Simulation summary

Within a collision-limit estimate on r2SCAN-D4//PBE0-D3(BJ), the gas-phase reaction Ru(C6H6)(chd) → Ru(chd) + C6H6 (chd: 1,3-cyclohexadiene) (remark: not checked against measurements) is found to have an upper-bound log10 k(p→∞) at 200 °C, with k in s⁻¹ of -15.0, an upper-bound log10 k(p→∞) at 300 °C, with k in s⁻¹ of -9.1 and an upper-bound log10 k(p→∞) at 400 °C, with k in s⁻¹ of -5.0.
the reaction AlH2(hfac)* → AlH(hfac)* + H* on Ru(0001) (hfac: hexafluoroacetylacetonate) was studied in RPBE//rev-vdW-DF2, where its forward barrier E_a,fwd, referenced to the adsorbed reactant equals 0.00 eV and its E_TS − E(gas-phase reactant) equals -1.32 eV.
Within HSE06 on r2SCAN geometries, an O atom (bonded to 3 In and 1 Zn; 2.56 Å from the defect) at interstitial H (charge +1; as a hydroxyl; nearest metals Ga at 2.4 Å, In at 2.6 Å, In at 2.7 Å, In at 2.8 Å and In at 3.1 Å) in amorphous In-Ga-Zn oxide (In:Ga:Zn = 2:1:3) (remark: such values missed their lab check; a learned potential made the glass) is found to have an electric quadrupole coupling constant C_Q of the O-17 nucleus of -2.34 MHz.
Within HISS, N_O in amorphous In-Ga-Zn-O (In:Ga:Zn = 1:1:4) (at an O site originally bonded to Zn at 1.94 Å, Zn at 1.99 Å, Zn at 2.01 Å, Zn at 2.02 Å) (remark: a learned potential made the glass; not checked against measurements, and a related check on crystals missed; a single hole may be bound too weakly; one site in one model; may include the glass's own relaxation; includes a lasting rearrangement of the glass) is found to have a defect correlation energy U_eff of -0.09 eV.
Within scalar-relativistic ωB97M-V, an isolated system of one neutral selenium atom and one neutral silver atom (lowest electronic state found, relative to the separate atoms) (remark: not checked against measurements) is found to have an interatomic potential energy U(r) at r = 2.2 Å of -1.919 eV.
the surface reaction CH₃CHCHCH* → CH₃CCHCH* + H* on the Si-terminated PtSi(011) surface (axes b < a < c) was studied in harmonic transition-state theory on RPBE//rev-vdW-DF2 (remark: the barrier may be too low, as DFT didn't follow the whole path), where its log10 of the forward rate constant in s⁻¹ at 200 °C equals -2.5, its log10 of the forward rate constant in s⁻¹ at 300 °C equals 0.2, its log10 of the forward rate constant in s⁻¹ at 400 °C equals 2.1 and its log10 of the reverse reaction rate per site in s⁻¹ at unit coverages and 300 °C equals 1.1.
Within ωB97X-D3(BJ), the gas-phase ligand exchange MoOCl4 + AlI3 → MoOCl3I + AlClI2 is found to have a 298 K reaction entropy at 1 bar of 24.8 J/(mol K) and a reaction zero-point energy change ΔE_ZPE of -0.4 kJ mol⁻¹.
Within r2SCAN+rVV10, the reaction Si-O + HF → Si-F + H-O of one molecule with one Si-O bond in non-crystalline SiOₓ of composition x = 1.75 (Si₄₀O₇₀ cell) (at one 1.63 Å bond picked as typical, with the attacked Si bonded to 3 O and 1 Si, and the leaving O to 2 Si at an angle of 147° to the bond) (remark: not checked against measurements; the glass is a bond-switching model) is found to have an initial-state energy (molecule next to the bond) referenced to the free gas and the bare glass of -0.42 eV.
CHNH₂_ads → CNH₂_ads + H_ads on aluminum-terminated theta-phase CuAl₂(001) was studied in harmonic transition-state theory on optB88-vdW//rev-vdW-DF2 (remark: the same calculation in rev-vdW-DF2 missed its lab check on barriers), where its log10 of the forward rate constant in s⁻¹ at 200 °C equals -2.4, its log10 of the forward rate constant in s⁻¹ at 300 °C equals 0.5, its log10 of the forward rate constant in s⁻¹ at 400 °C equals 2.6 and its log10 of the reverse reaction rate per site in s⁻¹ at unit coverages and 300 °C equals 9.5.
An Ir dopant on a Hf site (Ir(Hf)) in polar orthorhombic hafnia in No. 29 (with the pure elements as reservoirs) was studied in DFT-HSE06 (remark: a hybrid suits this metal reservoir poorly; not checked against measurements), where its defect formation energy ΔH_D,q (q = -1, E_F = E_V) equals 12.76 eV and its defect formation energy ΔH_D,q (q = -3, E_F = E_V) equals 21.11 eV.
an extra Mo atom in hydrogenated amorphous carbon (a-C:H) with 36% H (charge +2, Fermi level at mid-gap, mean over cells' lowest sites) was studied in PBEsol on r2SCAN geometries (remark: not checked against measurements; the glass is a bond-switching model; charge or spin leaves the guest in some cells; this method may prefer other sites), where its solution energy relative to bulk Mo equals 5.37 eV and its dissolution energy with respect to a free Mo atom equals -1.75 eV.
Within r2SCAN with semicore states, an O atom (bonded to 3 Ga at 1.84 to 1.91 Å) in non-crystalline In–Ga–Zn oxide with [In]:[Ga]:[Zn] = 1:4:1 (defect-free, quenched sample 2) (remark: such values missed their lab check; a learned potential made the glass) is found to have an electric quadrupole coupling constant C_Q of the O-17 nucleus of 5.64 MHz.